DFT results

| crystal | symmetry | functional | remark | result |
|---|---|---|---|---|
| HfCrSi | Pnma | r²SCAN | - | ratio of the second-largest to the largest principal plasma energy 0.35; solar-weighted absorptance of a planar surface 46 %; visible light transmittance of a film 200 nm thick 0.00 %; plasmonic FOM (−Re ε/Im ε) at 555 nm 0.00; R at 555 nm 49 %; reflectance difference between polarizations at 555 nm 9 points |
| Ba₄Ta₂₅O₄₀ | P2/m | r²SCAN | - | ratio of the second-largest to the largest principal plasma energy 0.75; solar-weighted absorptance of a planar surface 69 %; visible light transmittance of a film 10 nm thick 44 %; plasmonic FOM (−Re ε/Im ε) at 633 nm 0.00; R at 633 nm 32 %; reflectance difference between polarizations at 633 nm 19 points |
| Sc₃Bi₂Se | Fddd | r²SCAN | - | ratio of the second-largest to the largest principal plasma energy 0.99; solar-weighted absorptance of a planar surface 57 %; visible light transmittance of a film 10 nm thick 33 %; plasmonic FOM (−Re ε/Im ε) at 633 nm 0.00; R at 633 nm 40 %; reflectance difference between polarizations at 633 nm 4 points |
| half-Heusler YPtBi | - | r2SCAN+rVV10 | only rough, in a semimetal | ratio of the second-largest to the largest principal plasma energy 1 |
| ScZr₂In | P4/mmm | r²SCAN | - | ratio of the second-largest to the largest principal plasma energy 1; solar-weighted absorptance of a planar surface 39 %; visible light transmittance of a film 200 nm thick 0.00 %; plasmonic FOM (−Re ε/Im ε) at 555 nm 0.31; R at 555 nm 55 %; reflectance difference between polarizations at 555 nm 2 points |
| NiGeSb | Pbca | r2SCAN+rVV10 | - | ratio of the second-largest to the largest principal plasma energy 0.95; solar-weighted absorptance of a planar surface 39 %; visible light transmittance of a film 10 nm thick 10 %; plasmonic FOM (−Re ε/Im ε) at 633 nm 0.00; R at 633 nm 62 %; reflectance difference between polarizations at 633 nm 5 points |
| κ-Zr₉Mo₄Co | - | r²SCAN | - | ratio of the second-largest to the largest principal plasma energy 0.90; solar-weighted absorptance of a planar surface 36 %; visible light transmittance of a film 200 nm thick 0.00 %; plasmonic FOM (−Re ε/Im ε) at 555 nm 0.11; R at 555 nm 60 %; reflectance difference between polarizations at 555 nm 4 points |
| Pr₂NdSi₄ | Immm | r²SCAN | - | ratio of the second-largest to the largest principal plasma energy 0.70; solar-weighted absorptance of a planar surface 48 %; visible light transmittance of a film 10 nm thick 26 %; plasmonic FOM (−Re ε/Im ε) at 633 nm 0.00; R at 633 nm 52 %; reflectance difference between polarizations at 633 nm 2 points |
| koutekite (Cu₅As₂) | - | r²SCAN | - | ratio of the second-largest to the largest principal plasma energy 0.98; solar-weighted absorptance of a planar surface 45 %; visible light transmittance of a film 10 nm thick 22 %; plasmonic FOM (−Re ε/Im ε) at 633 nm 0.00; R at 633 nm 44 %; reflectance difference between polarizations at 633 nm 9 points |
| LuMnSi | Pnma | r²SCAN | - | ratio of the second-largest to the largest principal plasma energy 0.83; solar-weighted absorptance of a planar surface 49 %; visible light transmittance of a film 10 nm thick 28.4 %; plasmonic FOM (−Re ε/Im ε) at 555 nm 0.00; R at 555 nm 44 %; reflectance difference between polarizations at 555 nm 11 points |
| Ta₆Nb₅Rh | Immm | r²SCAN | - | ratio of the second-largest to the largest principal plasma energy 0.81; solar-weighted absorptance of a planar surface 33 %; visible light transmittance of a film 10 nm thick 22 %; plasmonic FOM (−Re ε/Im ε) at 633 nm 0.34; R at 633 nm 62 %; reflectance difference between polarizations at 633 nm 1 points |
| Ho₄Cd | I4/mmm | r²SCAN | - | ratio of the second-largest to the largest principal plasma energy 1; solar-weighted absorptance of a planar surface 40 %; plasmonic FOM (−Re ε/Im ε) at 1064 nm 0.31; R at 1064 nm 66 %; reflectance difference between polarizations at 1064 nm 3 points |
| BiMnO₃ | Pnma | r²SCAN | - | ratio of the second-largest to the largest principal plasma energy 0.95; solar-weighted absorptance of a planar surface 74 %; visible light transmittance of a film 200 nm thick 17 %; plasmonic FOM (−Re ε/Im ε) at 555 nm 0.00; R at 555 nm 17 %; reflectance difference between polarizations at 555 nm 2 points |
| CuAsTe | Pnma | r2SCAN+rVV10 | - | ratio of the second-largest to the largest principal plasma energy 0.90; solar-weighted absorptance of a planar surface 59 % |
| BiThTe | P4/nmm | r2SCAN+rVV10 | - | ratio of the second-largest to the largest principal plasma energy 1; solar-weighted absorptance of a planar surface 52 %; visible light transmittance of a film 200 nm thick 0.00 %; plasmonic FOM (−Re ε/Im ε) at 555 nm 0.00; R at 555 nm 38 %; reflectance difference between polarizations at 555 nm 10 points |
| InSn₃Bi | P2₁/m | r2SCAN+rVV10 | - | ratio of the second-largest to the largest principal plasma energy 0.97; solar-weighted absorptance of a planar surface 19 %; visible light transmittance of a film 10 nm thick 12 %; plasmonic FOM (−Re ε/Im ε) at 1550 nm 0.60; R at 1550 nm 84 %; reflectance difference between polarizations at 1550 nm 4 points |